DFT results

At the PBEsol on HSE06 geometries level, Rh on Al's site in α-Al2O3 (space group R-3c) (charge -3, spin 1/2, about C1 symmetry, nucleus: Al with 6 O at 1.77 to 2.04 Å, 3.02 Å from the atom with the most spin) (remark: this charge is never the stable one; the isotropic part lacks core polarization) shows an isotropic ²⁷Al hyperfine coupling a of 7.99 MHz and an axial ²⁷Al hyperfine coupling b (A∥ = a + 2b) of 0.81 MHz.
At the r2SCAN on HSE06 geometries level, Be on Al's site next to Sc on Al's site in wurtzite AlN (space group P63mc) (charge +1, spin 1, about C1 symmetry, nucleus: Al with 4 N at 1.87 to 1.90 Å, 1.89 Å from the atom with the most spin) (remark: the isotropic part lacks core polarization) shows an isotropic ²⁷Al hyperfine coupling a of -13.8 MHz and an axial ²⁷Al hyperfine coupling b (A∥ = a + 2b) of 0.43 MHz.